Ba$_5$Ge$_2$Te$_2$ (Cmce, #64); r²SCAN; ΔE$_f$: -1.33 eV atom⁻¹
Bi$_3$Te$_4$ (R-3m, #166); r2SCAN+D4; ΔE$_f$: -0.19 eV atom⁻¹
orthorhombic Nb2AuN (Cmcm), (150) facet; PBEsol; work function: 3.93 eV
W$_3$MoSe$_2$S$_6$ (P6$_3$/mmc, #194), H at an interstitial site; the study of a defect (r2SCAN+rVV10, against HSE06's band edges); ΔE$_f$ of the defect at midgap under optimal growth conditions for its formation: 2.04 eV